1. MgCd2SeTe2 [Imm2]: r2SCAN lattice parameter a 4.526 Å, b-axis lattice constant 4.517 Å, length of lattice vector c 18.94 Å, volumetric mass density 5.002 g/cm^3, average nearest-neighbor distance 2.724 Å, average distance from Cd to its 4 nearest neighbors 2.790 Å
2. Sn2TiSe4Te2 [C2/m], external pressure of 1.5 GPa: r2SCAN+D3(BJ) electronic density of states near the Fermi level (within about 0.2 eV) 0.321 states/eV per atom
3. HfZrO4 (hafnium zirconate) [Pmn21]: PBEsol K_0 255 GPa
4. W5TiAl2 [P-4m2]: WC electronic density of states near the Fermi level (within about 0.2 eV) 0.483 states/eV per atom
5. InAl2P2Sb [I-4m2], external pressure of 2 GPa: r2SCAN lattice parameter a 4.093 Å, length of lattice vector c 17.42 Å, volumetric mass density 4.012 g/cm^3, average nearest-neighbor distance 2.454 Å, smallest first-neighbour distance of indium 2.539 Å, longest center-to-vertex distance in the In coordination polyhedron 2.539 Å
6. CrMn2Ni [Fm-3m]: PET-OMat-S (machine-learned potential) (remark: without LO-TO splitting) top zone-centre optical mode 225 cm^-1
7. MnFeIr2 [I-4m2]: PET-OMat-S (machine-learned potential) (remark: without LO-TO splitting) top zone-centre optical mode 239 cm^-1
8. Ta2VGeSi5 [C2]: r2SCAN volumetric mass density 8.181 g/cm^3, average nearest-neighbor distance 2.543 Å, lattice parameter a 4.711 Å, b-axis lattice constant 8.274 Å, length of lattice vector c 6.519 Å, conventional unit cell angle β 90.12 deg
9. SrAlB2O6 [R-3], at the lattice parameters of SrInB2O6: r2SCAN average nearest-neighbor distance 1.585 Å, average Al-site bond length (6 nearest neighbors) 1.924 Å
10. K2NaLuF6 [I4/m], at the lattice parameters of Rb2NaLuF6: r2SCAN (remark: without LO-TO splitting) top zone-centre optical mode 490 cm^-1
11. ScTiAg4Al2 [P4/mmm]: PBEsol volume per atom 16.7 Å³ per atom
12. Na2SnZrSe4 [P2/m]: AM05 ΔE_f -1.06 eV atom⁻¹
13. Cs2Li4PSb [Pmm2]: HSE06 lowest optical phonon frequency at Γ (imaginary shown as negative) 27.62 cm^-1
14. rhombohedral Al4C3 [R-3m], -1% biaxial strain in the (10-10) plane: DD-r2SCANH calculated electronic band gap 2.31 eV [lab value: unstrained Al4C3 (R-3m): band gap 3.0 eV (approximate value)]
15. NaSr2LaTe4 [P2/m]: PET-OMAD-S (machine-learned potential) K_0 33 GPa
16. CaCu [Pm-3m]: r2SCAN mean free path of electrons at 300 K 7.187 nm
17. TaRu3Ge2 [P4/mmm], +0.8% uniaxial strain along [001]: PBEsol electronic density of states near the Fermi level (within about 0.2 eV) 0.593 states/eV per atom, uniaxial stress σ (positive in tension) 1.833 GPa
18. Mn2CoZn [P4mm]: HSEsol volume per atom 14.3 Å³ per atom
19. Sb2S3 (diantimony trisulfide) [R-3m]: rVV10 lowest optical phonon frequency at Γ (imaginary shown as negative) 49.64 cm^-1
20. CaMgAuAl [Cmc21]: PET-OMat-S (machine-learned potential) K_0 54 GPa
21. Heusler HfPd2Al: M06-SX calculated electronic band gap 0.00 eV [lab value: band gap 0 eV (L2_1, a metal, no gap)]
22. Ni2AgGe [P4/mmm]: N12 (remark: doubtful: it relaxed to a cell whose proportions differ from the given one's by over 8%) lowest optical phonon frequency at Γ (imaginary shown as negative) -31.31 cm^-1
23. CaBiF5 [C2/c]: SOGGA volume per atom 13.3 Å³ per atom
24. HfTa3Nb2Au2 [I4mm]: PBEsol ΔE_f -0.13 eV atom⁻¹
25. Hg2Zn3S4Se [R3m]: AK13 hole conductivity effective mass (directional harmonic mean) 0.638 mₑ
26. rutile GeO2 [P42/mnm], +2.25% shear strain between [001] and [110]: r2SCAN E_strain 2.324 meV per atom, shearing stress 3.564 GPa
27. Zr2CSb [P63/mmc]: MS1 ΔE_f -0.87 eV atom⁻¹
28. CsAgSiF6 [P312]: MVS effective mass of electrons 0.70 mₑ
29. BaZnGe [P63/mmc], (0001) biaxial strain, ε = +1.6%: r2SCAN strain perpendicular to the (0001) plane -1.156 %
30. Sc4GeO8 [C2/m]: TASK calculated minimum direct energy gap 4.935 eV
31. Zr3SiSe [Cmcm], (001) biaxial strain, ε = +1.6%: PBEsol (remark: without LO-TO splitting) top zone-centre optical mode 351 cm^-1
32. Al3P2As [Pmn21]: LDA K_0 85 GPa